Simulation summary

* YOF [P21/c], F vacancy, in the growth that favours it most: r2SCAN with HSE06 band edges (remark: further charges may be stable) defect formation energy of the 0 charge state for E_F at the valence band edge 0.70 eV
* Mo15Se19 [R-3c]: DFT-r2SCAN universal elastic anisotropy index 3.2